crystal  space group  theory  volume [Å³ per atom]
rhombohedral ordered Mg0.5Cd0.5S0.75Se0.25  R3m  HSE06  24.9